{"compound": "non-crystalline SiOₓ of composition x = 1.5 (Si44O66 cell)", "system": "one He atom, lowest-energy solute site in one amorphous cell, centred 3.04 Å from the nearest atom of the solute-free host, minimum solute–host separation r(He–O) = 3.04 Å", "method": "PBE0-D3(BJ) on r2SCAN+rVV10 geometries", "remark": "not checked against measurements; the glass is a bond-switching model", "solution energy (from the free gas, negative if bound) [eV]": -0.05}
{"compound": "Mo", "space_group": "Im-3m, no. 229", "system": "Ru_Mo-C_i pair, supercell size: 108 sites", "method": "r2SCAN", "remark": "not checked against measurements", "binding energy (of the most stable configuration found, positive if they attract) [eV]": 0.482}
{"compound": "the aqueous reaction H2O2 + Ti(OH)(OSiH3)3 → Ti(OH)(OOH)(OSiH3)2 + SiH3(OH)", "system": "undissociated molecules at 1 mol/L in pure water, no explicit solvent", "method": "r2SCAN-D4/SMD//B3LYP-D4", "remark": "checked against only a few measurements", "Gibbs energy of reaction at 25 °C [kJ/mol]": 4.9}
{"compound": "InP", "system": "In_{P}, overall spin moment 3 μB when the defect charge is +1, 2 μB when it is 0", "method": "DD-r2SCAN + one-dimensional multiphonon theory with HSE06 coupling", "remark": "such values missed their lab check badly, and real capture can be far faster", "direct multiphonon capture cross-section at 300 K (hole capture at charge 0) [cm²]": 9.4e-18}
{"compound": "TiSi2", "space_group": "Fddd, no. 70", "system": "osmium diffusion via vacancies, substitutional on the Ti site, paired with V_Ti, lattice parameters a < b < c", "method": "PBEsol on r2SCAN geometries", "remark": "not checked against measurements; activation energies built on it missed their lab check", "migration barrier (along [011]) [eV]": 4.62, "upper bound on the migration barrier (in all three dimensions) [eV]": 4.96, "top of the highest hop in which the guest moves (above the lowest guest-vacancy pair) [eV]": 4.62}
{"compound": "bare (110)-oriented tantalum surface", "system": "ordered monolayer of the thiol C11H25NS (R-SH → RS* + ½ H2, R = 11-aminoundecyl), 2-molecule cell, 5.21 molecules/nm²", "method": "rev-vdW-DF2", "remark": "this kind of calculation missed its lab check", "monolayer thickness (from the uncoated surface's top atom to the molecules', not counting H) [Å]": 15.4}
{"compound": "uncovered (111) face of In2O3 in its bixbyite form", "system": "S atom (in SH; bonded to H, and to 2 In of the surface) of reacted H2S (split into SH (on In) and H (on O)), 0.56 nm⁻² coverage", "method": "r2SCAN on r2SCAN+rVV10 geometries", "remark": "other products may be lower", "Bader charge of S (ground state) [e]": -0.52, "Bader charge of S (with the core hole, counting its charge) [e]": -0.31, "adsorbate's gain of Bader electrons with the core hole (which overstates the charge transfer)": 0.39}
{"compound": "gaseous CH3CHFCH3", "system": "name: 2-fluoropropane", "method": "binary-encounter-Bethe (BEB) theory on G0W0 levels//ωB97X-D3(BJ)", "remark": "not checked against measurements", "total electron-impact ionization cross section at 15 eV [Å²]": 0.464, "total electron-impact ionization cross section at 20 eV [Å²]": 2.30, "total electron-impact ionization cross section at 30 eV [Å²]": 5.44, "total electron-impact ionization cross section at 50 eV [Å²]": 8.36, "total electron-impact ionization cross section at 70 eV [Å²]": 9.23, "total electron-impact ionization cross section at 100 eV [Å²]": 9.28}
{"compound": "C-type Y2O3", "system": "substitutional vanadium on the yttrium site, charge -1, spin 3/2, on the Y site with 6 O at a mean 2.28 Å, about S6 symmetry, nucleus: V with 6 O at 2.27 Å, part of the defect and with the most spin", "method": "DD-PBE0 on HSE06 geometries", "net spin on the atom (in its Voronoi cell) [electrons]": 2.775}
{"compound": "OH-terminated 4H-SiC(0001) (one OH per surface Si atom)", "system": "band of the Si-O stretch of OH bonded to Hf and Si (2 modes per cell) at the reacting site after the step O-H* + Hf(NMe2)4 → O-Hf(NMe2)3* + HNMe2, 1.0 nm² surface cell", "method": "r2SCAN+rVV10", "remark": "not checked against measurements; an idealized termination; the product may have lower forms", "infrared intensity (per cell, field normal to the surface) [km/mol]": 38}
{"compound": "Zn/Ti co-substituted wurtzite AlN with cation-site fractions of 8.33% Zn and 8.33% Ti", "system": "film orientation (0001), +2% biaxial strain, single quasi-random Al40Zn4Ti4N48 supercell, lowest unconstrained path located for switching 48 formula units", "method": "r2SCAN", "remark": "not checked against measurements", "switching barrier [meV per formula unit]": 70.3}
{"compound": "a single W adatom on Ti(0001) under 1.5% of biaxial compression", "method": "r2SCAN+rVV10", "remark": "not checked against measurements; functionals disagree on its spin", "hopping diffusion barrier in the easiest direction [eV]": 0.056}
{"compound": "a-SiO2 surface at a coverage of 4.1 OH/nm²", "system": "band of the Si-O stretch of O bonded to Hf and Si (mixed with the symmetric Hf-O stretch of O bonded to Hf and Si; the highest in wavenumber of 3 such; one mode per cell) at the reacting site after the step O-H* + (O)2HfCl2* → (O)3HfCl* + HCl (earlier: HfCl4 binds at O-H and loses Cl as HCl, then the grafted group loses Cl as HCl to another O-H), 1.5 nm² surface cell", "method": "r2SCAN+rVV10", "remark": "one small patch, and a learned potential made the glass; the product may have lower forms", "mean length of the stretching bonds [Å]": 1.610, "Cartesian force constant between the bond's two atoms (along the bond) [eV/Å²]": 26.1, "share of the named motion in the band [%]": 63}
{"compound": "SiH3N(CH3)2(a) → SiH2N(CH3)2(a) + H(a) on Si-terminated Mo3Si(110) predosed to a coverage of 14.8 F atoms/nm²", "system": "supercell area of 1.35 nm²", "method": "harmonic transition-state theory on RPBE//rev-vdW-DF2", "remark": "the surface itself rearranges; the layer rearranges into a lower form than its reference; an adsorbed state may be short-lived; it may split as it lands; counts from the reactant's rearranged layer; the top may be too high, as its layer is in a higher form than the reactant's; may include a further rebuilding of the surface; the saddle is mainly another motion than the bond's breaking; may be too fast, as any rise to the separated fragments isn't counted; the reactant is unbound in this method, so this means little", "log10 of the forward rate constant in s⁻¹ (200 °C)": -0.4, "log10 of the forward rate constant in s⁻¹ (300 °C)": 1.8, "log10 of the forward rate constant in s⁻¹ (400 °C)": 3.4}
{"compound": "melt-quenched amorphous InGaZnO4 (quench rate 270 K/ps)", "system": "Ga atom (neighbours O at 1.88, 1.88, 1.92 and 2.05 Å; H at 1.68 Å; nearest metal Zn at 3.12 Å; 1.68 Å from the defect) at an O vacancy with one H 2.3 Å away (charge -1; as H on metal; the missing O was bonded to 2 In and 2 Zn; the metals nearest to the vacant site are Zn at 1.6 Å, In at 1.8 Å, Zn at 1.9 Å, In at 2.3 Å and Ga at 3.4 Å)", "method": "r2SCAN", "remark": "such values missed their lab check; a learned potential made the glass; it may ionize in a larger cell; metals trap two of the electrons, and in HSE06 such forms are almost never as stable as charge +1", "quadrupole coupling C_Q of ⁷¹Ga [MHz]": 19.0, "field-gradient asymmetry η": 0.37}
{"compound": "amorphous In-Ga oxide (In:Ga = 3:1)", "system": "O atom (bonded to 4 In; to 3 In without the defect; 2.54 Å from the defect) at interstitial H (charge -1; as H on metal; nearest metals In at 1.8 Å, In at 2.0 Å, Ga at 2.9 Å, In at 3.1 Å and In at 3.3 Å)", "method": "LAK on r2SCAN geometries", "remark": "such values missed their lab check; a learned potential made the glass; usually not the lowest form at this charge; the sign means little, as η is near 1", "quadrupole coupling C_Q of ¹⁷O [MHz]": -1.08}
{"compound": "substrate-free HfO2 film 6 cation layers thick, cut parallel to the (001) plane of the monoclinic P21/c crystal", "system": "2×1 cell, bare faces, 1 lanthanum in place of hafnium and 1 fluorine in place of oxygen per 53 Å² cell, dopants in the first cation layer from the surface", "method": "one-shot HSE06 on r2SCAN+rVV10 orbitals and geometries", "remark": "not checked against measurements", "solution energy (taking up hexagonal La2O3 and HF and giving off monoclinic HfO2 and H2O) [eV per La]": -2.844}
{"compound": "gaseous Zr(NMe2)", "system": "name: (dimethylamido)zirconium", "method": "binary-encounter-Bethe (BEB) theory on G0W0 levels//ωB97X-D3(BJ)", "remark": "not checked against measurements; a ground state's spin is unsure", "total electron-impact ionization cross section at 8 eV [Å²]": 1.92, "total electron-impact ionization cross section at 10 eV [Å²]": 3.67, "total electron-impact ionization cross section at 12 eV [Å²]": 5.19, "total electron-impact ionization cross section at 15 eV [Å²]": 7.15, "total electron-impact ionization cross section at 20 eV [Å²]": 10.2, "total electron-impact ionization cross section at 30 eV [Å²]": 13.7}
{"compound": "HfS2 (P-3m1) with 2.08% Br substitution for S (6.2×10²⁰ cm⁻³)", "system": "neutral dopants periodically arranged in the layered bulk, cell fixed to the undoped r2SCAN+rVV10 one, spin-orbit interaction omitted", "method": "HSE06 on r2SCAN+rVV10 geometries", "remark": "not checked against measurements", "band velocity relative to the undoped band's (corrected for the array's band folding, at the Fermi surface)": 0.99, "spectral weight kept by the unfolded band (at the Fermi surface) [%]": 84, "share of the band on Br (at the Fermi surface) [%]": 0.2, "share of the band on the replaced atom before doping (at the Fermi surface) [%]": 0.4}
{"compound": "the aqueous cleavage of the Ge-O bond of GeCl(OH)2-OGeH3 (a cluster model of GeO2) by H3PO4", "system": "3 further explicit waters, etchant at 1 mol/L, associative path", "method": "ωB97M-V/SMD//B3LYP-D4", "remark": "this method missed its lab check", "Gibbs energy of the product complex relative to the separated reactants (25 °C) [kJ/mol]": 22.9}
{"compound": "dissociation of adsorbed Al(CH2CHCH2)I2 into Al(CH2CHCH2)I* and I* on Al-terminated NiAl(100)", "method": "rev-vdW-DF2", "Al-I distance in the transition state (breaking bond) [Å]": 4.38, "magnitude of the transition state's imaginary frequency (rigid slab) [cm-1]": 13, "net Bader charge on the adsorbate in the transition state [e]": -2.59, "zero-point correction to the forward barrier [eV]": -0.01}
{"compound": "the gas-phase oxidative addition Rh(Me-amd)(CO)2 + N2H4 → Rh(Me-amd)(NH2)2(CO)2", "system": "Me-amd: N,N'-dimethylacetamidinate", "method": "PW6B95-D3(BJ)//ωB97X-D3(BJ)", "remark": "the same calculation in ωB97M-V missed its lab check on activation energies; spin-contaminated", "activation enthalpy at 298 K (from separated reactants, singlet path) [kJ/mol]": 200.3}
{"compound": "Si0.5Ge0.5(100)-(2×1) slab with every dimer atom bonded to a single Cl", "system": "etch step (*Ge)SiCl3 + Cl(g) → *Ge• + SiCl4(g) (Cl• breaking the last Si-Ge back bond, from the Si side; once the site has reacted with 2 Cl2), at a site where one Si atom starts bonded to Cl at 2.07, Cl at 2.07, Cl at 2.09, Cl at 2.68, Ge at 2.55 Å, 1.22 nm² cell", "method": "rev-vdW-DF2//r2SCAN+rVV10", "remark": "not checked against measurements; includes the strain of a crowded layer; one random arrangement of the alloy; without the halogen atom's spin-orbit coupling", "adsorption energy before reaction (negative if bound) [eV]": -0.52}
{"compound": "wurtzite AlN", "space_group": "P63mc", "system": "Na on Al's site, charge -1, spin 1/2, about Cs symmetry, nucleus: Al with 4 N at 1.88 to 1.90 Å, 4.57 Å from the atom with the most spin, mean of 2 alike", "method": "PBEsol on HSE06 geometries", "quadrupole coupling eQVzz/h of ²⁷Al [MHz]": -2.02, "net spin on the atom (in its Voronoi cell) [electrons]": 0.004}
{"compound": "MoN", "space_group": "Pnma, no. 62", "system": "cadmium hopping between interstitial positions, axes b < c < a", "method": "r2SCAN", "Bader charge of Cd (in the lowest state) [e]": 0.91, "magnetic moment of Cd (in the lowest state) [μB]": 0, "relaxation volume (in the lowest state) [Å³]": 29.0, "shortest Cd-N distance (in the lowest state) [Å]": 2.27, "shortest Cd-Mo distance (in the lowest state) [Å]": 2.77}
{"compound": "F-adsorbed Ag(100) (θ = 0.8 F/nm², initially adsorbate-free surface)", "system": "reaction HF(g) → F(surface) + 1/2 H2(g), 1.33 nm² supercell", "method": "rev-vdW-DF2//r2SCAN+rVV10", "remark": "r2SCAN+rVV10 missed its lab check", "mean reaction energy (from zero up to this coverage) [eV]": 0.05}
{"compound": "WF6 adsorbed on bare WC(0001), ending in W", "system": "coverage 1.14 per nm², intact", "method": "r2SCAN+rVV10", "remark": "at best metastable, as a reacted form is lower in r2SCAN+rVV10", "shortest bond from adsorbate F to surface W [Å]": 2.10, "largest change in W-F bond length on adsorption [Å]": 0.178}
{"compound": "non-crystalline HfO2 carrying 6.7 fluorine atoms per nm² of surface", "system": "Al atom (bonded to 2 C and Cl, and to O of the surface) of intact adsorbed AlMe2Cl, 0.84 nm⁻² coverage", "method": "r2SCAN+rVV10", "remark": "one small patch, and a learned potential made the glass; the surface is metastable, as it has a lower form", "shortest bond length Al-C [Å]": 1.93, "longest bond length Al-C [Å]": 1.97, "bond length Al-Cl [Å]": 2.28, "bond length Al-O (to the surface) [Å]": 1.88, "height above the adsorbate-free surface's top heavy atom [Å]": -1.2}
{"compound": "c-BAs", "system": "As_{B}–H_{i} complex, defect charge +1, point group C3v", "method": "PBEsol at r2SCAN's lattice", "remark": "the cell may be too small", "bond length H-As (at the defect, 64-site cell, one k-point) [Å]": 1.570}
{"compound": "C2H4 adsorbed on RuAl(110) exposing both Al and Ru atoms", "method": "optB88-vdW//rev-vdW-DF2", "remark": "the same calculation in rev-vdW-DF2 missed its lab check", "adsorption energy (negative if bound) [eV]": -1.26, "formation energy (against CH4(g) and H2(g)) [eV]": 1.06}
{"compound": "alpha-TeO2", "space_group": "P41212", "system": "Ce on Te's site", "method": "r2SCAN", "remark": "this charge state isn't settled", "distance from the Ce atom to its nearest neighbour, O (charge +3) [Å]": 2.18, "displacement of the Ce atom from the lattice site (charge +3) [Å]": 0.92, "distance from the Ce atom to its nearest neighbour, O (charge 0) [Å]": 2.13, "displacement of the Ce atom from the lattice site (charge 0) [Å]": 0.30, "distance from the Ce atom to its nearest neighbour, O (charge -1) [Å]": 2.30, "displacement of the Ce atom from the lattice site (charge -1) [Å]": 0.48}
{"compound": "non-crystalline Ga-Zn oxide of metal composition Ga:Zn = 1:1", "system": "O atom (bonded to 1 Ga and 2 Zn; to 1 Ga and 3 Zn without the defect; 3.24 Å from the defect) at an O vacancy (charge +2; the missing O was bonded to 2 Ga and 1 Zn; nearest metals Zn at 2.5 Å, Ga at 2.9 Å, Ga at 2.9 Å, Zn at 2.9 Å and Ga at 3.1 Å)", "method": "r2SCAN", "remark": "not checked against measurements; a learned potential made the glass; includes a lasting rearrangement of the glass; without the cell's charged background, about 0.2 eV higher per unit of positive charge; with the core hole its sign may differ", "initial-state O 1s binding-energy shift (relative to its element's mean in the defect-free film) [eV]": -0.17, "initial-state O 1s binding-energy shift (relative to the same atom without the defect) [eV]": 0.11}